First-principles data

Formula & Space group & Functional & Fermi-level DOS including spin-orbit effects [per eV per atom] \\
\hline
cubic Pa7Te & Fm-3m, no. 225 & DFT-r2SCAN & 1.40 \\